rev-vdW-DF2 predicts that CH₃CCH adsorbed on θ-CuAl₂(101) (Al/Cu-terminated) has a shortest bond from adsorbate C to surface Al of 2.00 Å, a shortest bond from adsorbate C to surface Cu of 2.15 Å, a longest C-H bond length within the adsorbate of 1.11 Å and a longest C-C bond length within the adsorbate of 1.51 Å.